compound & case & theory & remark & log10 reaction rate (s⁻¹ per free site, from gas, 1 Torr, 25 °C) & log10 reaction rate (s⁻¹ per free site, from gas, 1 Torr, 250 °C) & log10 reaction rate (s⁻¹ per free site, from gas, 1 Torr, 600 °C) & log10 of the rate constant in s⁻¹ for reaction from the adsorbed state at 25 °C & log10 of the rate constant in s⁻¹ for reaction from the adsorbed state at 250 °C \\
\hline
α-quartz SiO$_{2}$(0001), fully dehydroxylated, Si–O–Si bridged & etch step (*O)2SiF2 + HF(g) → (*O)SiF3 + *OH (HF breaking the Si-O back bond; once the site has reacted with 2 HF), lateral cell size: 1.44 nm² & transition-state theory on HSE06-D3(BJ)//r2SCAN+rVV10 with a ωB97M-V cluster correction & r2SCAN+rVV10 missed its lab check on barriers & -9.2 & -4.6 & -2.0 & -3.2 & 2.7 \\